glassy InGaZnO4, In atom (bonded to 6 O; 3.94 Å from the defect) at an O vacancy holding one H (charge -1; as H on metal; the missing O was bonded to 1 In, 1 Ga and 1 Zn; nearest metals Ga at 1.8 Å, Zn at 2.1 Å, In at 2.6 Å, Zn at 2.7 Å and Zn at 3.3 Å) / r²SCAN (remark: not checked against measurements; a learned potential made the glass; it may ionize in a larger cell; metals trap two of the electrons, and in HSE06 such forms are almost never as stable as charge +1; includes a lasting rearrangement of the glass; without the cell's charged background, about 0.2 eV higher per unit of positive charge; with the core hole its sign may differ) / initial-state In 1s binding-energy shift (relative to its element's mean in the defect-free film): 0.29 eV / initial-state In 1s binding-energy shift (relative to the same atom without the defect): -0.14 eV